DFT results

Formula; Space group; Theory; Lowest optical phonon at the zone centre (negative if imaginary) [cm⁻¹]
Cs2BiAsO4; C2; PET-OMat-S+D3(BJ) (machine-learned potential); -82.08